First-principles data

1. single Sn atom on suspended 1H-MoS$_2$ monolayer with a 21.8° 5-7 tilt grain boundary having S-S bonds, in its adsorbed configuration: r2SCAN+rVV10 Q$_B$(Sn) 1.08 e, closest Sn–S distance 2.57 angstrom, closest Sn–Mo distance 3.22 angstrom
2. Ge (germanium), substitutional N dopant complexed with a substitutional Sn dopant, at the measured lattice, charge -1, atom: Sn with 1 N at 2.14 Å and 3 Ge at 2.66 Å, part of the defect: r²SCAN ground-state Bader charge of Sn 0.78 e
3. Sn_i in amorphous Si$_3$N$_4$, 0 charge state, average over supercells: r²SCAN (remark: a learned potential made the glass; the guest binds to a flaw of the glass in some cells) Bader charge of Sn in the initial-state minimum before the hop 1.19 e, net spin moment at the start of migration 0 Bohr magnetons, Sn nearest-neighbor distance before migration 2.24 angstrom, strain energy of the glass in the initial state of migration 3.92 eV
4. Pt (platinum) in Fm$\bar{3}$m, No. 225, substitutional Sn on the Pt site at the maximum of the generalized stacking fault energy (GSFE) curve for 1/6[11$\bar{2}$] slip on the (111) plane: r²SCAN Bader charge on Sn at the site closest to the fault plane 1.28 e, nearest-neighbor distance of Sn on the site nearest the fault plane 2.776 angstrom, net atomic charge of Sn from Bader analysis, far from the fault 1.31 e, Sn nearest-neighbour distance far from the fault plane 2.794 angstrom, relaxation volume at a bulk-like site far from the fault plane 3.7 Å³
5. uncovered (111) face of copper, Sn atom (in ClSn; bonded to Cl, and to 3 Cu of the surface) of reacted SnCl4 (split into Cl2Sn (on Cu) and 2 × Cl (on Cu)), areal coverage of 1.14 per square nanometer: r2SCAN on r2SCAN+rVV10 geometries (remark: other products may be lower) ground-state Bader charge of Sn 0.80 e, atoms-in-molecules (AIM) charge on Sn with the core vacancy present and its charge counted 0.60 e, ΔN$_{Bader}$ of the adsorbate (core-hole state minus ground state, overestimates charge transfer) 1.14
6. MoSi$_2$ (molybdenum disilicide) in I4/mmm, No. 139, Sn diffusing by the vacancy mechanism, on the Si sublattice, in a pair with one Si vacancy: r²SCAN Q$_{Bader}$(Sn), lowest-energy state 0.29 e, magnetic moment of the tin atom in the minimum-energy configuration 0.0 Bohr magnetons, relaxation volume in the lowest-energy state 6.1 Å³, shortest Sn-Mo distance in the lowest-energy state 2.62 angstrom, shortest Sn-Si distance in the lowest-energy state 2.64 angstrom
7. alpha-quartz silica in P3$_2$21, No. 154, Sn incorporated on the Si sublattice complexed with the Cu interstitial, charge +1, atom: Sn with 4 O at 1.89 to 1.99 Å, part of the defect: r²SCAN ground-state Bader charge of Sn 2.54 e
8. rutile tin dioxide, Sb incorporated on the Sn sublattice complexed with Zn incorporated on the Sn sublattice, in the q = -1 charge state: r²SCAN q$_{Bader}$(Sn) for one atom 4.7 Å from the defect center 2.58 e, q$_{Bader}$(Sn) for one atom 4.8 Å from the defect center 2.57 e
9. isolated tin atom on a free-standing hexagonal BN monolayer with a quadruple vacancy, formed by removing one B atom and the three atoms bonded to it, in its adsorbed configuration: r2SCAN+rVV10 Q$_B$(Sn) 0.36 e, Hirshfeld moment on Sn 0.92 Bohr magnetons, total magnetic moment 2 Bohr magnetons, closest Sn–B distance 2.95 angstrom
10. SiC in F-43m, Sn on Si's site at the extrinsic stacking fault on (111), charge 0: r²SCAN Bader charge on Sn at the site closest to the fault plane 1.64 e, nearest-neighbor distance of Sn on the site nearest the fault plane 2.088 angstrom, net atomic charge of Sn from Bader analysis, far from the fault 1.61 e, Sn nearest-neighbour distance far from the fault plane 2.089 angstrom, relaxation volume at a bulk-like site far from the fault plane 9.7 Å³
11. Sn_i in amorphous Cu$_{50}$Ta$_{50}$, inserted into the largest voids, then relaxed, average over sites: r²SCAN (remark: a learned potential made the glass) electrons lost by Sn at its resting site (Bader analysis) -0.31 e, volume enclosed by the zero-flux surfaces around Sn at its equilibrium site 19.4 Å³, μ(Sn) at the equilibrium site 0.0 Bohr magnetons, nearest-neighbour distance from Sn at its equilibrium position 2.59 angstrom
12. single Sn atom on Se-deficient freestanding monolayer 1T-PtSe$_2$, with a closest pair of Se atoms removed from the top and bottom surfaces, in its adsorbed configuration: r2SCAN+rVV10 Q$_B$(Sn) 0.73 e, Hirshfeld moment on Sn 0.00 Bohr magnetons, total magnetic moment 0 Bohr magnetons, closest Sn–Pt distance 2.67 angstrom